First-principles data

formula; symmetry; case; theory; volume [Å3/atom]
Al1 Hg2 I4 In1; P1; (001) plane strained biaxially by +2.25%; HSE; 45.7